formula; case; method; remark; electrostatic potential difference at s = 0.37 Å (top vacuum minus bottom vacuum) [V]; electrostatic potential difference at s = 0.75 Å (top vacuum minus bottom vacuum) [V]; electrostatic potential difference at s = 1.27 Å (top vacuum minus bottom vacuum) [V]; electrostatic potential difference at s = 1.63 Å (top vacuum minus bottom vacuum) [V]; electrostatic potential difference at s = 2.03 Å (top vacuum minus bottom vacuum) [V]; electrostatic potential difference at s = 2.52 Å (top vacuum minus bottom vacuum) [V]
α-In2Se3-type monolayer of Al2SeTe2 (Se-Al-Te-Al-Te from the bottom); the polar form is the one with its fourfold metal below, uniform polarization reversal at fixed lattice, starting with the fourfold metal below and sixfold above, s is the path length over all atoms; r2SCAN+rVV10; not checked against measurements; -1.37; -1.27; -1.01; -0.79; -0.45; 0.21